silicon (Si), Al–Au defect pair (Al_Si–Au_Si), net spin 2 μB at charge 0 and 1 μB at charge -1 / DD-r²SCAN (remark: the spin is unsure) / transition level above valence band (0/-1): 0.58 eV / transition level below conduction band (0/-1): 0.57 eV
dissociation step *CH3OH → *CH3 + *OH on the (100) facet of TiN terminated by both N and Ti / rev-vdW-DF2 / C-O distance in the transition state (breaking bond): 2.11 Å / magnitude of the transition state's imaginary frequency (rigid slab): 375 cm-1 / net Bader charge on the adsorbate in the transition state: -0.46 e / zero-point correction to the forward barrier: -0.19 eV
monoclinic hafnium oxide (space group P21/c), Hf-site Ba, net spin 1 μB at charge +1 and 0 μB at charge 0 / HISS (remark: the host also self-traps holes; such values missed their lab check) / vertical photoionization energy (hole release from charge +1): 2.69 eV
gaseous AsMe, name: methylarsenic / ωB97X-D3(BJ) / zero-point energy: 0.974 eV / lowest harmonic wavenumber: 607 cm-1 / highest harmonic wavenumber: 3146 cm-1
amorphous SiO2 with 4.1 OH per nm², HfCl4 adsorbed on a full inhibitor layer of benzotriazole (bound by benzotriazole + OH* → C6H4N3* + H2O; 2.1 per nm²), less one molecule per cell,, 1.45 nm² cell / transition-state theory on HSE06-D3(BJ)//r²SCAN+rVV10 (remark: not checked against measurements; one patch of a glass that a learned potential made; the reference layer relaxed to a lower form; the slab has a lower form; with estimated vibrations) / Arrhenius activation energy of molecular desorption (250 °C): 1.41 eV / log10 of the rate constant of molecular desorption in s⁻¹ (150 °C): 0.3 / log10 of the rate constant of molecular desorption in s⁻¹ (250 °C): 3.5 / log10 of the rate constant of molecular desorption in s⁻¹ (350 °C): 5.7
Ni-substituted TaSi2(10-12) (Si-terminated, one Si → Ni, site depth 4.2 Å) / RPBE on rescaled rev-vdW-DF2 geometries (remark: the same calculation in rev-vdW-DF2 missed its lab check on pure metals) / substitution energy (Ni taken from ferromagnetic solid Ni, Si returned to solid Si): 0.96 eV
alpha-alumina, C–vacancy defect pair (C_Al–v_O), charge 0, spin 1/2, about C1 symmetry, nucleus: O with 4 Al at 1.80 to 2.03 Å, 2.41 Å from the atom with the most spin / HSE06 (remark: this charge is never the stable one) / isotropic ¹⁷O hyperfine coupling a: -16.3 MHz / axial ¹⁷O hyperfine coupling b (A∥ = a + 2b): -6.43 MHz / quadrupole coupling eQVzz/h of ¹⁷O: 2.72 MHz / field-gradient asymmetry η: 0.56 / net spin on the atom (in its Voronoi cell): 0.039 electrons / net s spin on the atom (in its PAW sphere): 0.002 electrons
Zr2Si (space group I4/mcm), stoichiometric crystal / r²SCAN + transition-state theory with r²SCAN vibrations (remark: this method missed its lab check on diffusion in compounds; a lower path may exist) / Arrhenius activation energy at 300 °C of the net-transport (not tracer) diffusivity of whole formula units (in the basal plane): 5.58 eV / log10 of the net-transport (not tracer) diffusivity of whole formula units in cm²/s at 100 °C (in the basal plane): -75.2 / log10 of the net-transport (not tracer) diffusivity of whole formula units in cm²/s at 300 °C (in the basal plane): -48.9 / log10 of the net-transport (not tracer) diffusivity of whole formula units in cm²/s at 400 °C (in the basal plane): -41.6 / prefactor of the net-transport (not tracer) diffusivity of whole formula units (in the basal plane): 1 cm²/s / activation volume of the net-transport (not tracer) diffusivity of whole formula units (in the basal plane): 1.17 atomic volumes
bare Pt(111), ordered monolayer of the thiol C6H6S (R-SH → RS* + ½ H2, R = phenyl), 3.75 molecules per nm², 1 per cell / optB88-vdW on rev-vdW-DF2 geometries (remark: this kind of calculation missed its lab check; such changes were mostly too negative; noisy by about 0.05 eV) / change in work function on coating: -1.93 eV
diamond (carbon), O–vacancy pair (O_C–v_C), charge -1, spin 3/2, about Cs symmetry, nucleus: C with 4 C at 1.54 to 1.56 Å, 4.71 Å from the atom with the most spin, mean of 2 alike / r²SCAN on HSE06 geometries (remark: the ground state is unsure) / net spin on the atom (in its Voronoi cell): 0.030 electrons
GaAs (space group F-43m), in uniaxial strain normal to (100), lateral lattice held / r²SCAN / true tensile stress (at 36% tensile strain): 20.3 GPa / true tensile stress (at 39% tensile strain): 20.0 GPa / true tensile stress (at 42% tensile strain): 19.5 GPa
the reaction CH3OH* → CH3* + OH* on Ru(0001) precovered with 1.9 (EtCp) per nm², 1.59 nm² cell / r²SCAN+rVV10//rev-vdW-DF2 (remark: the same calculation in rev-vdW-DF2 missed its lab check on clean surfaces' barriers; a structure isn't fully relaxed) / activation barrier from the adsorbed reactant: 1.29 eV / reverse activation barrier from the separately adsorbed products: 2.34 eV / energy of the transition state relative to the gas-phase reactant: 0.67 eV